Calculated properties

## RbMn2Zn2As3 in P-4m2, transition: Néel
r2SCAN linear response, mean field results
mean-field Néel temperature by linear response: 530 K

## KVCl3 in P63/mmc
r2SCAN+U+rVV10 results
volume: 24 Å³ per atom

## Tl4CrMoCl8 in P4mm
r2SCAN+U+rVV10 results
energy of formation: -1.1 eV per atom

## Ti2Ta3Si3 in P63/mcm, ion: Cu, by: interstitial
the learned potential PET-OMat (on structures that it relaxed and DFT didn't) results
migration barrier for interstitial Cu, by a learned potential: 1.42 eV

## ScAl2N3 in Cmc21
DFT (r2SCAN) results
volume: 12 Å³ per atom

## CsNa2Sb in Pmmn
DFT (r2SCAN) results
energy of formation: -0.6 eV per atom

## indium(I) chloride in Cmcm
DD-RSH-CAM with spin-orbit coupling results
calculated band gap: 1.6 eV

## Ni2CuGa4 in P4/mmm
DFT (r2SCAN) results
shear modulus: 47 GPa
Young's modulus: 127 GPa